How well do first-principles methods describe TcBe22 (Fd-3m)?

Band gap. Experiment gives 0 eV (cubic, a metal, no gap). Calculations give 0.00 eV with DFT-r2SCAN.